DFT results

compound & system & functional & remark & result \\
\hline
amorphous HfF4 & ligand transfer F* + BBr3 → Br* + BFBr2, which hands Br to a top Hf atom (originally bonded to 6 F), 1.39 nm² cell & rev-vdW-DF2//r2SCAN+rVV10 & not checked against measurements; one site of one small amorphous model & adsorption energy of the reactant in the initial state, negative when bound -0.45 eV; reaction energy from the separated reactants to the separated products -0.44 eV; final-state energy before desorption, relative to the separated reactants -0.51 eV; E_des(product) 0.07 eV \\
hydroxylated wurtzite ZnO(0001) (5.6 bridging OH nm⁻²) & reaction OH* + H2S → SH* + H2O (surface group's replacement), 1.08 nm² cell & RPBE//r2SCAN+rVV10 & not checked against measurements; the polar slab has an unscreened field & ΔE_ads before reaction (negative if bound) 0.21 eV; best-site reaction energy including product desorption, from separated reactants to separated products (best of the sites found) -0.64 eV \\
amorphous SiO2 with 1.4 free OH per nm² & ligand transfer O* + PF5 → O-PF4* + F*, which hands F to a top Si atom (originally bonded to 4 O), 1.45 nm² cell & r2SCAN+rVV10 & not checked against measurements; one patch of a glass that a learned potential made; the site is in a strained three-membered ring; the surface is metastable, as it has a lower form & adsorption energy of the reactant in the initial state, negative when bound -0.62 eV \\
MgF2(110) & ligand transfer F* + Ga(NMe2)3 → NMe2* + GaF(NMe2)2, which hands NMe2 to a top Mg atom (originally bonded to 5 F), 1.58 nm² cell & RPBE//r2SCAN+rVV10 & not checked against measurements & adsorption energy of the reactant in the initial state, negative when bound 0.07 eV; reaction energy from the separated reactants to the separated products 2.02 eV; final-state energy before desorption, relative to the separated reactants 1.52 eV; E_des(product) 0.49 eV \\
otherwise clean InN(11-20) & reaction H2(g) + CH3* → H* + CH4(g) (exchange with a surface group; the molecule's H atom bonds to the surface group's C atom, and the rest of the molecule stays on the surface) at a surface In atom, a neighbouring N bears H, 1.40 nm² cell & HSE06-D3(BJ)//r2SCAN+rVV10 & not checked against measurements & ΔE_ads before reaction (negative if bound) -0.16 eV; reaction energy from separated reactants to separated products 0.12 eV; product-complex energy relative to the separated reactants (products adsorbed, not yet desorbed) -0.27 eV; energy required to desorb the gaseous product 0.38 eV \\
diamond(100)-(2×1), with one H on each dimer atom & etch step (*C)2(*CH)CH + I(g) → (*C)2(*CH)C• + HI(g) (I• taking H), 1.01 nm² cell & RPBE//r2SCAN+rVV10 & not checked against measurements; the gas has taken charge in one state, which semilocal DFT tends to put too low; without the halogen atom's spin-orbit coupling & adsorption energy of the reactant in the initial state, negative when bound -0.30 eV \\
β-Si3N4(0001) slab capped with 6.0 NH2/nm² and 6.0 NH/nm² & etch step (*N)SiF3 + SF4(g) → *N(SF3) + SiF4(g) (SF4 breaking the last Si-N back bond; once the site has reacted with 2 HF; the site also has a dative bond), 1.50 nm² cell & HSE06-D3(BJ)//r2SCAN+rVV10 & not checked against measurements; the reference surface relaxed to a lower form & energy of adsorption before reaction (negative = favourable) -0.47 eV; ΔE on going from isolated reactants to isolated products at the preferred site among those tested -0.63 eV \\
monoclinic HfO2(001) hydroxylated to 7.6 bridging OH/nm² & reaction O-H* + SiH3(NiPr2) → O-SiH3* + HNiPr2 (first ligand exchange), 1.06 nm² cell & r2SCAN+rVV10 & not checked against measurements & pre-reaction adsorption energy (negative = energetically favorable) -1.10 eV; final-state energy with the by-product desorbed, referenced to the isolated reactants (best site found) -0.94 eV \\